Simulation summary

LAK on r²SCAN geometries gives an O vacancy with one H 3.1 Å away (charge 0; as H on metal; the missing O was bonded to 3 In and 1 Zn; the metals nearest to the vacant site are In at 1.8 Å, In at 2.2 Å, In at 2.2 Å, In at 3.4 Å and In at 3.5 Å) in amorphous ternary oxide containing indium and zinc in a mole ratio of 2 to 1 (remark: not checked against measurements; a learned potential made the glass; the structure isn't a minimum in HSE06; this form is never the stable one in HSE06) a standard deviation of the whole ESR pattern from In, Ga and H hyperfine splittings of 161.4 mT, a standard deviation of the whole ESR pattern from In, Ga and H hyperfine splittings (without the nucleus that adds most) of 97.6 mT and a participation ratio of the spin (as a share of a cell of about 170 atoms) of 0.070.
r²SCAN+rVV10 predicts that the reaction Si2H6(g) → SiH3* + SiH3* (dissociative adsorption; SiH3 goes to the Ga atom and SiH3 to the P atom) at the two atoms of one dimer (bare Ga and bare P) on clean GaP(001)-2×4 with mixed dimers (computational cell spanning 2.36 nm^2) (remark: so low a frequency is only rough) has a lower bound on the transition state's imaginary frequency of 142 cm-1.
PBEsol on rescaled r²SCAN geometries gives an extra C atom in amorphous Ti35Si22N43 (in one cell, at the most stable site, with nearby atoms Ti 2.04, Ti 2.11, Ti 2.11, Ti 2.12, Ti 2.15, Ti 2.18 Å away, without zero-point energy) (remark: not checked against measurements; a site's energy may be too low, if the glass itself settled; a most stable site has a host atom moved to another place, and a lower one may have been missed; a learned potential made the glass) a solution energy at the most stable site (per atom, from diamond) of -0.55 eV.
G0W0@ωB97X-D3(BJ)//ωB97X-D3(BJ) gives gaseous WI (name: tungsten monoiodide) (remark: not checked against measurements) a binding energy of occupied level 1 (counted from the highest, with levels of like energy grouped) of 7.9 eV, a binding energy of occupied level 2 (counted from the highest, with levels of like energy grouped) of 8.5 eV, a binding energy of occupied level 3 (counted from the highest, with levels of like energy grouped) of 8.8 eV, a binding energy of occupied level 4 (counted from the highest, with levels of like energy grouped) of 9.6 eV, a binding energy of occupied level 5 (counted from the highest, with levels of like energy grouped) of 10.2 eV and a binding energy of occupied level 6 (counted from the highest, with levels of like energy grouped) of 10.7 eV.
transition-state theory on r²SCAN+rVV10 with RPBE's prefactor gives a lone Ir adatom at a step of Ni(100) whose edge runs along a close-packed row (remark: this method missed its lab check on barriers; the adatom is metastable, as it's lower once it enters or rearranges the surface) a rate per path of descending the step by a hop (25 °C) of 2.1e-18 s⁻¹, a rate per path of descending the step by a hop (100 °C) of 2.4e-12 s⁻¹, a rate per path of descending the step by a hop (250 °C) of 1.8e-05 s⁻¹ and a rate per path of descending the step by a hop (400 °C) of 0.12 s⁻¹.
r²SCAN on HSE06 geometries predicts that Hg on Si's site in 4H-SiC (space group P63mc) (4H polytype, charge 0, spin 1, on the hexagonal site of Si, about Cs symmetry, nucleus: Si with 4 C at 1.85 to 1.89 Å, 1.85 Å from the atom with the most spin, mean of 4 alike) has a net spin on the atom (in its Voronoi cell) of 0.004 electrons.
r²SCAN with semicore states gives an O atom (bonded to 2 In and 2 Zn at 1.93 to 2.30 Å) in amorphous oxide with a metal composition of In:Ga:Zn = 5:1:3 (no defects, quench #6) (remark: such values missed their lab check; a learned potential made the glass) a quadrupole coupling C_Q of ¹⁷O of 2.65 MHz.
PBEsol on r²SCAN+rVV10 geometries gives perovskite CaTiO3 containing 2 K-for-Ca substitution(s) and 1 O vacancy among 8 formula units (unstressed, most stable arrangement identified, Pm space group, pseudo-cubic notation with a ≤ b ≤ c) (remark: not checked against measurements) a mean Born effective charge of Ca along a of 2.55 e, a mean Born effective charge of Ca along b of 2.47 e, a mean Born effective charge of Ca along c of 2.41 e, a mean Born effective charge of K along a of 1.14 e, a mean Born effective charge of K along b of 1.13 e and a mean Born effective charge of K along c of 1.18 e.
harmonic transition-state theory on r²SCAN+rVV10//rev-vdW-DF2 gives the reaction Ni(CH2CHCH)* → Ni* + CH2CHCH* on Ni-terminated δ-Ni2Si(100) (axes b < a < c) precovered with 8.6 SiCl per nm² (1.05 nm² cell) (remark: the same calculation in rev-vdW-DF2 missed its lab check on clean surfaces' barriers; the layer rearranges into a lower form than its reference; the surface itself rearranges; the layer rearranges into a higher form than its reference, and a lower one may exist; the layer has a lower arrangement that the search missed; the barrier may be far too high, as the path may not begin at the reactant's lowest pose; the saddle has no imaginary mode on a rigid slab) a log10 of the backward rate constant in s⁻¹ (300 °C, per site at unit coverages) of 6.5.
LAK on r²SCAN geometries gives a Ga atom (bonded to 4 O; 3.73 Å from the defect) at an O vacancy (charge +2; the missing O was bonded to 3 Ga; nearest metals Ga at 2.2 Å, Ga at 2.6 Å, Ga at 2.9 Å, Ga at 3.1 Å and Ga at 3.1 Å) in amorphous ternary oxide containing indium and gallium in a mole ratio of 1 to 5 (remark: such values missed their lab check; a learned potential made the glass) a quadrupole coupling C_Q of ⁷¹Ga of -21.0 MHz.
r²SCAN gives an In atom (bonded to 5 O; 2.68 Å from the defect) at an O vacancy with one H 4.4 Å away (charge -1; as H on metal; the missing O was bonded to 3 In; the metals nearest to the vacant site are In at 1.5 Å, In at 2.2 Å, Ga at 2.5 Å, In at 2.7 Å and In at 3.5 Å) in amorphous oxide with a metal composition of In:Ga:Zn = 3:1:2 (remark: such values missed their lab check, which had only other elements; a learned potential made the glass; it may ionize in a larger cell; metals trap two of the electrons, and in HSE06 such forms are almost never as stable as charge +1; includes a lasting rearrangement of the glass) a quadrupole coupling C_Q of ¹¹⁵In of -222 MHz and a field-gradient asymmetry η of 0.44.
ωB97X-D3(BJ) predicts that gaseous Sn(dmae)2⁻ (doublet, rearranged, anion of: bis(2-dimethylaminoethoxo)tin) (remark: the ion is at best metastable) has a zero-point energy of 7.812 eV.
DD-RSH-CAM gives a Ti interstitial defect (Ti_i) in ordered Hf0.5Zr0.5O2 (space group P-1) (ordered alloy) (remark: a lower state may be missing; the carriers may be the host's own; a charge may not be stable; this method missed its lab check) a lowest stable charge of -2 e.
HSE06 on r²SCAN geometries gives an O atom (bonded to 4 Zn; to 3 Zn without the defect; 2.62 Å from the defect) at an O vacancy with one H 2.2 Å away (charge -1; as H on metal; the missing O was bonded to 2 In and 1 Zn; the metals nearest to the vacant site are Zn at 1.7 Å, In at 1.7 Å, In at 1.9 Å, Zn at 3.1 Å and Zn at 3.5 Å) in amorphous ternary oxide containing indium and zinc in a mole ratio of 1 to 1 (remark: such values missed their lab check; a learned potential made the glass; it may ionize in a larger cell; metals trap two of the electrons, and in HSE06 such forms are almost never as stable as charge +1) a quadrupole coupling C_Q of ¹⁷O of 3.55 MHz.
PBEsol ΔSCF on r²SCAN+rVV10 geometries gives a Cl atom (in Cl5W; bonded to W; Cl-W 2.34 Å) of reacted WCl6 (split into Cl5W (on Hf and O) and Cl (on Hf)) on clean monoclinic HfO2(-111) surface (adsorbed at a surface density of 0.76 × 10¹⁴ per cm²) (remark: its lab check passed, but had no case like this; other products may be lower; less sure, as electrons probably drifted into a level that the hole pulls down) a core-level Cl 2p3/2 binding energy (from the vacuum level of the adsorbate-free surface, calibrated to one measured line) of 203.76 eV.
r²SCAN+rVV10 predicts that the reaction GeH4(g) → GeH3* + H* (dissociative adsorption; GeH3 goes to the In atom and H to the As atom) at two bonded surface atoms (bare In and bare As) on bare InAs(110) (1.57 nm² simulation cell) has a zero-point correction to the activation barrier (from the adsorbed state) of -0.10 eV, a zero-point correction to the transition-state energy (relative to the separated reactants) of -0.08 eV, a zero-point correction to the adsorption energy before reaction of 0.02 eV and a zero-point correction to the reaction energy (from the separated reactants to the product) of 0.01 eV.
r²SCAN gives an O atom (bonded to 1 In and 2 Ga; to 3 In and 1 Ga without the defect; 2.72 Å from the defect) at an O vacancy holding one H (charge -1; as H on metal; the missing O was bonded to 2 In and 2 Ga; nearest metals Ga at 1.6 Å, Ga at 1.7 Å, In at 2.5 Å, In at 2.9 Å and In at 3.5 Å) in amorphous In-Ga-Zn oxide (In:Ga:Zn = 3:2:1) (remark: such values missed their lab check; a learned potential made the glass; metals trap two of the electrons, and in HSE06 such forms are almost never as stable as charge +1; includes a lasting rearrangement of the glass) a quadrupole coupling C_Q of ¹⁷O of 4.12 MHz and a field-gradient asymmetry η of 0.84.
HSE06 gives the Si3≡Si• center with its central Si replaced by Sb near the interface between Si2N2O and Si(001) (Si side of interface 2, d = 1.0 Å) (remark: one site in one model) a net spin moment (charge state 0) of 0.00 μB, a length of the Sb atom's shortest bond, to Si (charge state 0) of 2.582 Å and an intrinsic atomic orbital (IAO) charge of the Sb atom (charge state 0) of 0.08 e.
ωB97M-V/SMD//B3LYP-D4 with no outer waters and a literature proton hydration energy predicts that the [VOF2(H2O)3]/[VF2(OH)2(H2O)2]⁻ half-cell couple (aq) (remark: this method missed its lab check; the method's mean absolute error on like measurements is 0.49 V) has a standard reduction potential vs SHE of -0.01 V.
DD-r²SCAN predicts that a pair made of an Y-for-Hf substitution and an Y-for-Hf substitution (YHf–YHf) in zircon-type HfSiO4 (lowest formation energy configuration for each q) (remark: the pair may not be bound; not checked against measurements) has a transition level above valence band (-1/-2) of 1.56 eV, a pressure coefficient of the transition level's height above the valence band (-1/-2) of 0 meV/GPa and a pressure coefficient of the transition level's depth below the conduction band (-1/-2) of 24 meV/GPa.
r²SCAN with a full core hole gives a hydroxyl's O at interstitial H (charge +1) in amorphous Ga2O3 (remark: such values missed their lab check; a learned potential made the glass; some sites include a lasting rearrangement of the glass) a centroid of the O K-edge absorption (over 528 to 548 eV, with 1 eV broadening, calibrated to ZnO's measured peak, mean over 31 sites) of 539.70 eV, a centroid of the O K-edge absorption (over 528 to 548 eV, with 1 eV broadening, calibrated to ZnO's measured peak, lowest of 31 sites) of 539.18 eV, a centroid of the O K-edge absorption (over 528 to 548 eV, with 1 eV broadening, calibrated to ZnO's measured peak, highest of 31 sites) of 540.16 eV, a scatter (1σ) of the centroid of the O K-edge absorption (over 31 sites) of 0.24 eV, a centroid of the O K-edge absorption (over 528 to 548 eV, with 1 eV broadening, calibrated to ZnO's measured peak, mean over the 26 sites where it's bonded to 2 Ga) of 539.70 eV and a centroid of the O K-edge absorption (over 528 to 548 eV, with 1 eV broadening, calibrated to ZnO's measured peak, mean over the 5 sites where it's bonded to 3 Ga) of 539.70 eV.
r²SCAN+rVV10 gives structurally rearranged NH2- and NH-functionalized amorphous Si3N4 that has adsorbed 1.7 HCl molecules per square nanometer (in-plane supercell area: 1.16 nm2) (remark: a rebuilt layer, which a real surface needn't reach; one patch of a glass that a learned potential made; the starting surface has a lower form) a mean Bader charge before the modification (surface N bonded to 1 H of the added atoms) of -1.98 e and a mean Bader charge after the modification (surface N bonded to 1 H of the added atoms) of -1.57 e.
rev-vdW-DF2 predicts that the reaction Al(N(CH3)2)3Cl* → Al(N(CH3)2)2Cl* + N(CH3)2* on Al/Cu-terminated θ-CuAl2(101) (remark: the surface itself rearranges; the barrier may be too low, as DFT didn't follow the whole path) has a Al-N distance in the transition state (breaking bond) of 2.84 Å, a magnitude of the transition state's imaginary frequency (rigid slab) of 66 cm-1, a net Bader charge on the adsorbate in the transition state of -1.18 e and a zero-point correction to the forward barrier of -0.04 eV.
HSE06 on r²SCAN+rVV10 geometries gives Gd-doped polar orthorhombic HfO2 (Pca2₁) with Gd on 12.5% of cation sites and charge-compensating vacancies on 3.12% of O sites (Hf28Gd4O62 SQS (one configuration), (111) film strained biaxially by -2%, collective polarization reversal with role reversal of polar and spacer layers) (remark: not checked against measurements; includes an atom's hop to another site) a switching barrier of 57.7 meV per formula unit.